DFT results

* wurtzite AlN, (Hf_Al + O_N) complex, charge +1, spin 1/2, about C1 symmetry, nucleus: N with 4 Al at 1.88 to 1.90 Å, 3.61 Å from the atom with the most spin: DD-PBE0 on HSE06 geometries (remark: the sign means little, as η is near 1) CQ(¹⁴N) -0.22 MHz